Computed values

| Crystal | Symmetry | Case | Functional | Formation energy from the elements [eV per atom] |
|---|---|---|---|---|
| monoclinic BaMnB2O5 | P2_1/c | - | DFT (r2SCAN) | -2.69 |
| monoclinic YZn16Hf7O32 | C2/m | - | r2SCANh | -2.47 |
| orthorhombic BaAg2GeS4 | I222 | treated as non-magnetic | DFT (r2SCAN) | -0.94 |
| cubic Pr3Ni6Ga2 | Im-3m | - | DFT (r2SCAN) | -0.40 |